A surface Si atom (bonded to 4 O, and to O of the adsorbate; 1.5 Å below the adsorbate-free surface's top heavy atom) beside intact adsorbed butanal on amorphous SiO2 after drying, with 1.4 free OH/nm² and exposed, strained Si centers (surface coverage 0.69 nm⁻²) was studied in r2SCAN+rVV10 (remark: one small patch, and a learned potential made the glass; the surface is metastable, as it has a lower form; at best metastable, as a reacted form is lower), where its Si-O bond length (min) equals 1.69 angstrom, its longest Si–O bond length equals 1.74 angstrom and its Si(surface)-O(adsorbate) bond distance equals 1.84 angstrom.